DFT results

Within r2SCAN+rVV10, the band of the antisymmetric deformation of CH3 bonded to N (12 modes per cell) at the reacting site after the step O-H* + HfCp(NMe2)3 → O-Hf(NMe2)3* + CpH on SiO2(101) (α-cristobalite, 4.9 single silanols/nm²) (slab model with a cell area of 1.6 nm²) (remark: not checked against measurements; the product may have lower forms) is found to have a per-cell infrared absorption intensity for light polarized normal to the surface of 24 km/mol.